Calculated properties

| Crystal | Symmetry | Case | Method | Remark | Result | experiment |
|---|---|---|---|---|---|---|
| Rb4Te3Se | Pm | +1.5% biaxial strain in the (001) plane | DFT-PBEsol | - | m_h* (harmonic average over directions) 0.591 m₀; strain energy per atom 1.315 meV/atom; average in-plane normal stress (+ tensile, − compressive) 0.378 GPa | - |
| UOsGa5 | No. 123 | - | HSE12 | - | magnetization M 0.00 μB/atom | - |
| MnCoPtNi | Pmmm | - | DFT-PBEsol | - | highest spin moment of any atom 2.877 μB | - |
| Ti2Rh2CoCuAl2 | No. 115 | - | DFT-PBEsol | - | ΔH_f -0.70 eV atom⁻¹ | - |
| LiCa2AgCl6 | No. 146 | - | DFT-HSE06 | - | computed minimum direct band gap 5.294 eV; optical transition energy (median) 10.80 eV | - |
| TaAlF5 | No. 71 | - | DFT-r2SCAN | doubtful: a missing or small moment may come from starting with too little spin, or none | ΔH_f -2.68 eV atom⁻¹ | - |
| CeAsSb | P4/nmm | - | DFT-HSE06 | - | electronic density of states near the Fermi level (within about 0.4 eV) 0.398 states/eV per atom | - |
| AlB2-type YB2 | P6/mmm | - | DFT (LDA) | - | computed band gap 0.00 eV | band gap 0 eV (metallic, no gap) |